{"formula": "Ca2CeZrAs4", "sg": "P2/m", "xc": "r²SCAN shifted to the HSE06 gap", "n (E ∥ a, λ = 589 nm)": 3.01, "n_b(589 nm)": 3.14, "refractive index n for 589 nm light polarised normal to (001)": 3.21}
{"formula": "SrLa2As2", "sg": "P4/mbm", "xc": "r²SCAN+rVV10", "band center ε_4p − E_F of occupied As states [eV]": -2.49}